First-principles data

1. CoRuCaSi2 (100) surface in I-4m2, tetragonal, 6.0 Å slab: PET-OMat-S (machine-learned potential) surface energy 1.82 J/m2